At the binary-encounter-Bethe (BEB) theory on G0W0 levels//ωB97X-D3(BJ) level, gaseous NiH (name: nickel monohydride) (remark: not checked against measurements) shows a maximum total electron ionization cross section σ_max of 4.76 Å² and an energy of the electron-impact ionisation cross-section maximum of 108 eV.

According to binary-encounter-Bethe (BEB) theory on Hartree-Fock orbitals with an ωB97M-V threshold, gaseous Li(OAc) (name: (acetato)lithium) (remark: this method missed its lab check) has a maximum total electron ionization cross section σ_max of 8.75 Å².

At the binary-encounter-Bethe (BEB) theory on Hartree-Fock orbitals with an ωB97M-V threshold level, gaseous AlCl2 (name: aluminium dichloride) (remark: this method missed its lab check) shows a maximum total electron ionization cross section σ_max of 9.18 Å².

According to binary-encounter-Bethe (BEB) theory on G0W0 levels//ωB97X-D3(BJ), gaseous 1,3,5-C6H3F3 (name: 1,3,5-trifluorobenzene) (remark: this method missed its lab check) has a maximum total electron ionization cross section σ_max of 14.7 Å².

At the binary-encounter-Bethe (BEB) theory on G0W0 levels//ωB97X-D3(BJ) level, gaseous Cu(CNMe) (name: (methyl isocyanide)copper) (remark: not checked against measurements) shows a maximum total electron ionization cross section σ_max of 11.7 Å² and an energy of the electron-impact ionisation cross-section maximum of 80 eV.

At the binary-encounter-Bethe (BEB) theory on G0W0 levels//ωB97X-D3(BJ) level, gaseous Mo(O2CH) (name: (formato)molybdenum) (remark: not checked against measurements) shows a maximum total electron ionization cross section σ_max of 11.8 Å² and an energy of the electron-impact ionisation cross-section maximum of 78 eV.

According to binary-encounter-Bethe (BEB) theory on Hartree-Fock orbitals with an ωB97M-V threshold, gaseous BF3(NH3) (name: amminetrifluoroboron) (remark: this method missed its lab check; its ionization threshold is unsure) has a maximum total electron ionization cross section σ_max of 6.95 Å².

At the binary-encounter-Bethe (BEB) theory on G0W0 levels//ωB97X-D3(BJ) level, gaseous Sc(NEtMe)2(OH) (name: bis(ethylmethylamido)(hydroxo)scandium) (remark: not checked against measurements) shows a maximum total electron ionization cross section σ_max of 29.9 Å² and an energy of the electron-impact ionisation cross-section maximum of 74 eV.

According to binary-encounter-Bethe (BEB) theory on G0W0 levels//ωB97X-D3(BJ), gaseous CH4 (name: methane) (remark: this method missed its lab check) has a maximum total electron ionization cross section σ_max of 3.53 Å².

According to binary-encounter-Bethe (BEB) theory on Hartree-Fock orbitals with an ωB97M-V threshold, gaseous In(C5Me5) (name: (pentamethylcyclopentadienyl)indium) (remark: this method missed its lab check) has a maximum total electron ionization cross section σ_max of 28.8 Å².

According to binary-encounter-Bethe (BEB) theory on G0W0 levels//ωB97X-D3(BJ), gaseous MgCl(NHMe) (name: chloro(methylamido)magnesium) (remark: this method missed its lab check) has a maximum total electron ionization cross section σ_max of 12.2 Å².

According to binary-encounter-Bethe (BEB) theory on G0W0 levels//ωB97X-D3(BJ), gaseous GeH3(OiPr) (name: isopropoxygermane) (remark: this method missed its lab check) has a maximum total electron ionization cross section σ_max of 15.0 Å².

According to binary-encounter-Bethe (BEB) theory on G0W0 levels//ωB97X-D3(BJ), gaseous Co(CO) (name: carbonylcobalt) (remark: not checked against measurements; spin-contaminated) has a maximum total electron ionization cross section σ_max of 8.08 Å² and an energy of the electron-impact ionisation cross-section maximum of 98 eV.

At the binary-encounter-Bethe (BEB) theory on G0W0 levels//ωB97X-D3(BJ) level, gaseous Ir(CO)3 (name: tricarbonyliridium) (remark: not checked against measurements) shows a maximum total electron ionization cross section σ_max of 15.7 Å² and an energy of the electron-impact ionisation cross-section maximum of 83 eV.

According to binary-encounter-Bethe (BEB) theory on G0W0 levels//ωB97X-D3(BJ), gaseous ZnFBr (name: bromofluorozinc) (remark: this method missed its lab check) has a maximum total electron ionization cross section σ_max of 7.88 Å².

At the binary-encounter-Bethe (BEB) theory on Hartree-Fock orbitals with an ωB97M-V threshold level, gaseous Ti(NMe2)3(SMe) (name: tris(dimethylamido)(methanethiolato)titanium) (remark: not checked against measurements) shows a maximum total electron ionization cross section σ_max of 33.1 Å² and an energy of the electron-impact ionisation cross-section maximum of 74 eV.

At the binary-encounter-Bethe (BEB) theory on G0W0 levels//ωB97X-D3(BJ) level, gaseous ZrF(OH)3 (name: fluorotrihydroxozirconium) (remark: not checked against measurements) shows a maximum total electron ionization cross section σ_max of 11.7 Å² and an energy of the electron-impact ionisation cross-section maximum of 94 eV.

At the binary-encounter-Bethe (BEB) theory on G0W0 levels//ωB97X-D3(BJ) level, gaseous TaMeCl4 (name: tetrachloro(methyl)tantalum) (remark: not checked against measurements) shows a maximum total electron ionization cross section σ_max of 21.3 Å² and an energy of the electron-impact ionisation cross-section maximum of 69 eV.

At the binary-encounter-Bethe (BEB) theory on G0W0 levels//ωB97X-D3(BJ) level, gaseous CHClBr (name: bromochloromethyl radical) (remark: this method missed its lab check) shows a maximum total electron ionization cross section σ_max of 9.99 Å².

At the binary-encounter-Bethe (BEB) theory on G0W0 levels//ωB97X-D3(BJ) level, gaseous YCl2(OtBu) (name: (tert-butoxo)dichloroyttrium) (remark: not checked against measurements) shows a maximum total electron ionization cross section σ_max of 24.5 Å² and an energy of the electron-impact ionisation cross-section maximum of 72 eV.

At the binary-encounter-Bethe (BEB) theory on G0W0 levels//ωB97X-D3(BJ) level, gaseous MoCl5(NHtBu) (name: (tert-butylamido)pentachloromolybdenum) (remark: not checked against measurements) shows a maximum total electron ionization cross section σ_max of 36.6 Å² and an energy of the electron-impact ionisation cross-section maximum of 70 eV.

At the binary-encounter-Bethe (BEB) theory on G0W0 levels//ωB97X-D3(BJ) level, gaseous Zn(SMe)2 (name: bis(methanethiolato)zinc) (remark: this method missed its lab check) shows a maximum total electron ionization cross section σ_max of 17.4 Å².

According to binary-encounter-Bethe (BEB) theory on G0W0 levels//ωB97X-D3(BJ), gaseous PtF (name: platinum monofluoride) (remark: not checked against measurements) has a maximum total electron ionization cross section σ_max of 8.64 Å² and an energy of the electron-impact ionisation cross-section maximum of 82 eV.

According to binary-encounter-Bethe (BEB) theory on Hartree-Fock orbitals with an ωB97M-V threshold, gaseous Sr(O2CH) (name: (formato)strontium) (remark: this method missed its lab check) has a maximum total electron ionization cross section σ_max of 8.85 Å².